Calculated properties

1. substrate-free (10$\bar{1}$0) slab of 5 cation planes cut from hexagonal La$_2$O$_3$ (space group P-3m1), bare slab, Miller indices for a 3.9 × 3.9 × 6.1 Å cell: r²SCAN+rVV10 (remark: the same calculation in HSE06 missed its lab check; the k-mesh can miss a band edge) ionisation energy (from the bulk band edge, face with the higher vacuum level) 5.68 eV, ionisation energy (from the bulk band edge, face with the lower vacuum level) 5.65 eV
2. gaseous La(NH2), name: amidolanthanum: G0W0@ωB97X-D3(BJ)//ωB97X-D3(BJ) (remark: not checked against measurements) binding energy of occupied level 7 (counted from the highest, with levels of like energy grouped) 27.2 eV
3. Co(CH$_2$CHCH$_2$)(CO)$_3$ on CoSi$_2$(111) with Si termination and an Co precoverage of 6.1 per nm², cell cross-section 1.49 nm^2: RPBE//rev-vdW-DF2 (remark: the same calculation in rev-vdW-DF2 missed its lab check on clean surfaces; a bond is so stretched that an adsorbate may be little more than its pieces; it binds differently on the clean surface) change in adsorption energy from the clean surface (positive if weaker) -1.34 eV
4. MoSi2 [I4/mmm], Rh migration by the vacancy mechanism, starting from Rh on Si's site and a vacancy of Si, whose lowest pair has Rh moved to Mo's site: DFT (r2SCAN) (remark: not checked against measurements; an upper bound; activation energies built on it missed their lab check) migration barrier (within the (001) plane) 1.42 eV, upper bound on the migration barrier (in all three dimensions) 3.40 eV
5. bare ruthenium (0001) substrate, band of the rock of CH3 bonded to C (mixed with the O-C stretch of CH bonded to two C and O; the 2nd highest in wavenumber of 4 such; one mode per cell) at the reacting site after the step AlMe2(OiPr) → AlMe(OiPr)* + Me*, supercell cross-section 1.0 nm²: rev-vdW-DF2 (remark: such values missed their lab check in r2SCAN+rVV10; the product may have lower forms) harmonic wavenumber 1084 cm-1
6. amorphous ZnSnO3, reaction Sn-O + H2 → Sn-H + H-O of one molecule with one Sn-O bond, at one 2.18 Å bond picked as typical, with the attacked Sn bonded to 6 O, and the leaving O to 1 Zn and 2 Sn at angles of 96° and 118° to the bond, in the product: r²SCAN+rVV10 (remark: a learned potential made the glass; reducing the cations instead may be far more favourable; the molecule falls apart with no barrier) distance from the attacked Sn to the leaving O 3.41 Å, distance from the attacked Sn to the molecule's attacking H 1.66 Å, distance from the molecule's attacking H to the transferred H 2.92 Å, distance from the leaving O to the transferred H 0.99 Å
7. monoclinic hafnium oxide [P2$_1$/c], Ti$_\text{Hf}$-Mg$_\text{Hf}$ associate, charge -1, spin 1/2, about C1 symmetry, nucleus: O with 3 Hf at 2.05 to 2.19 Å, 2.61 Å from the atom with the most spin: hybrid DFT (HSE06) (remark: this charge is never the stable one) isotropic ¹⁷O hyperfine coupling a -15.9 MHz, axial ¹⁷O hyperfine coupling b (A∥ = a + 2b) -11.8 MHz, net spin on the atom (in its Voronoi cell) 0.067 electrons, net s spin on the atom (in its PAW sphere) 0.002 electrons, net p spin on the atom (in its PAW sphere) 0.061 electrons
8. hydroxylated (0001) slab of wurtzite ZnO (bridging OH: 5.6 nm⁻²), surface Zn atom (bonded to H and 3 O; 1.1 Å below the adsorbate-free surface's top heavy atom) beside intact adsorbed SiH4, at a coverage of 0.92/nm²: r²SCAN on r²SCAN+rVV10 geometries (remark: the slab has an unscreened polarization field; at best metastable, as a reacted form is lower; a bond of the surface opens) Bader charge of Zn (ground state) 1.22 e, Bader charge of Zn (with the core hole, counting its charge) 1.77 e
9. triniobium aluminide [Pm$\bar{3}$n], freestanding (100) thin film (t = 0.46 nm), slab of 3 atomic layers ending in aluminum/niobium planes on both sides: PBEsol on rescaled r²SCAN geometries (remark: this method missed its lab check on elements' work functions) work function 4.22 eV
10. oxygen grain boundary diffusion in fcc copper at the Σ9 (114)[1$\bar{1}$0] symmetric tilt GB: DFT (PBEsol) (remark: the same calculation in r2SCAN missed its lab check) segregation energy from its most stable site in bulk Cu (negative if bound) -0.70 eV
11. second transition state in the aqueous cleavage of the Si-N bond of Si(NH2)(OH)2-NH2 (a cluster model of silicon nitride) by two HF, 3 further explicit waters, etchant at 1 mol/L, its parts already together, associative path; at this point: 2 H transfers: ωB97M-V/SMD//B3LYP-D4 Si-N Wiberg bond order (bond to the leaving group) 0.42, intrinsic atomic orbital charge on the central Si 1.88 e, intrinsic atomic orbital charge on the leaving N -0.77 e
12. β-Si3N4 [P63/m], Mg on Si's site next to P on Si's site, charge 0, spin 1/2, about C1 symmetry, nucleus: N with 3 Si at 1.73 to 1.75 Å, 2.75 Å from the atom with the most spin: PBEsol on HSE06 geometries isotropic ¹⁴N hyperfine coupling a 1.94 MHz, axial ¹⁴N hyperfine coupling b (A∥ = a + 2b) 2.00 MHz, quadrupole coupling eQVzz/h of ¹⁴N -2.06 MHz, net spin on the atom (in its Voronoi cell) 0.035 electrons
13. single Nb adatom at a densely packed step edge of Mo(110): r²SCAN+rVV10 (remark: this method missed its lab check on barriers; the slab's magnetism may be an artefact) hopping barrier on the upper terrace 0.473 eV, hopping barrier along the step's foot 0.573 eV, barrier for descending the step by a hop, from its upper edge 1.565 eV, Ehrlich-Schwoebel barrier by a hop (descent saddle less terrace saddle) 1.533 eV, barrier for descending the step by exchange, from its upper edge 0.717 eV, Ehrlich-Schwoebel barrier by exchange (descent saddle less terrace saddle) 0.684 eV
14. corundum (alumina), V$_\text{Al}$-C$_\text{Al}$ associate, charge +3, spin 5/2, about C1 symmetry, nucleus: O with 3 Al at 1.86 to 1.94 Å, 8.9 Å from the atom with the most spin, mean of 2 alike: hybrid DFT (HSE06) principal ¹⁷O hyperfine value (smallest in size) 14.4 MHz, principal ¹⁷O hyperfine value (middle in size) 14.6 MHz, principal ¹⁷O hyperfine value (largest in size) -57.6 MHz, core-polarization part of the isotropic ¹⁷O hyperfine coupling 20.2 MHz
15. amorphous Ga-Zn oxide (Ga:Zn = 1:2), O atom (bonded to 1 Ga and 2 Zn; 3.09 Å from the defect) at an O vacancy (charge 0; the missing O was bonded to 1 Ga and 3 Zn; nearest metals Ga at 1.4 Å, Zn at 1.6 Å, Zn at 2.2 Å, Zn at 2.3 Å and Zn at 3.2 Å): DFT (r2SCAN) (remark: not checked against measurements; a learned potential made the glass; with the core hole its sign may differ) initial-state O 1s binding-energy shift (relative to its element's mean in the defect-free film) -0.87 eV, initial-state O 1s binding-energy shift (relative to the same atom without the defect) -0.10 eV
16. zinc telluride [F$\bar{4}$3m], V$_\text{Te}$-Al$_\text{Zn}$ associate, Cs geometry, charge q = +1: DFT (r2SCAN) (remark: the structure may be metastable in r2SCAN) bond length Al-Zn (at the defect, 64-site cell, one k-point) 2.607 Å, net spin moment 0 μB
17. a 2-atom Ru cluster on bare monoclinic WO3(001), lowest heaped or upright form: r²SCAN+rVV10 (remark: may include a change of the surface itself; an atom lies within the surface) shortest Ru-Ru distance within the cluster 2.24 Å, shortest distance to a surface O atom 1.95 Å, net Bader charge on the cluster 1.41 e, net Hirshfeld spin moment on the cluster 3.7 μB, adhesion energy against the free cluster frozen in this shape (positive if bound) 4.30 eV
18. the reaction SiCl2* → SiCl* + Cl* on Ni/Si-terminated NiSi(111) precovered with 3.5 Cl per nm², 1.16 nm² cell: harmonic transition-state theory on RPBE//rev-vdW-DF2 (remark: the saddle has no imaginary mode on a rigid slab; the surface itself rearranges) log10 of the forward rate constant in s⁻¹ (200 °C) 9.0, log10 of the forward rate constant in s⁻¹ (300 °C) 9.6, log10 of the forward rate constant in s⁻¹ (400 °C) 10.0, log10 of the backward rate constant in s⁻¹ (300 °C, per site at unit coverages) 4.4
19. isolated Ni adatom on Rh(111) under 1.5% biaxial tensile strain: DFT (PBEsol) distance to the nearest Rh atom (at its lowest site) 2.36 Å, height above the clean surface's outermost atom (at its lowest site) 1.71 Å, Bader charge (at its lowest site) 0.17 e, magnitude of its Hirshfeld spin moment (at its lowest site) 0.64 μB, energy in the hcp hollow less that in the fcc hollow -0.028 eV
20. otherwise H-covered Ge(110), reaction GeCl2(g) → GeCl2* (addition to dangling bonds; the Ge atom bridges the two sites) at two bonded surface atoms (bare Ge and bare Ge), 1.36 nm² cell: HSE06-D3(BJ)//r²SCAN+rVV10 with a ωB97M-V cluster correction (remark: not checked against measurements; one of the step's bonds has already formed) adsorption energy before reaction (negative if bound) -0.82 eV
21. reaction [CH3][N]1[SiH]2[N]([CH3])[C]12[CH3]* → cyclo[C(CH3)N(CH3)SiHN(CH3)]* on Ni(111): optB88-vdW//rev-vdW-DF2 (remark: the same calculation in rev-vdW-DF2 missed its lab check; it probably has a faster way to split; further bonds break past the saddle; the top lies below the separated reactants or products) activation barrier from the adsorbed reactant 0.47 eV, energy of the transition state relative to the gas-phase reactant -3.08 eV
22. XeF$_2$ on the bare In$_2$O$_3$(111) surface, bixbyite structure, coverage 0.56 per nm², reacted: split into XeF (on O) and F (on In), 1 Xe-F bond opened: rev-vdW-DF2//r²SCAN+rVV10 (remark: not checked against measurements; other products may be lower) reactive adsorption energy from the gas (negative if exothermic) -1.84 eV
23. regular silicon–oxygen bond near the interface of HfO$_2$/SiO$_2$ on Si$_{0.75}$Ge$_{0.25}$(001) strained to silicon, 1.7 Å into the amorphous SiO2 from interface 1, the upper (001) face of Si0.75Ge0.25 against SiO2, total charge 0, reaction: among the atoms of Si-O + H2, a step that breaks Hf-H and H-H and forms O-H and Si-H: DFT (r2SCAN) (remark: one path at one site in one model; a more direct path may be much lower; not checked against measurements) forward barrier 2.98 eV, reverse barrier 0.95 eV
24. hafnium nitride [Fm$\bar{3}$m], freestanding (110) thin film (t = 1.12 nm), 7-atomic-layer-thick film: DFT (r2SCAN) (remark: magnetic here, unlike the bulk, perhaps spuriously) largest atomic magnetic moment 0.36 μB, lowest atomic magnetic moment (negative if opposed to the largest) -0.01 μB, net sum of the atomic magnetic moments (per 14-atom cell) 0.75 μB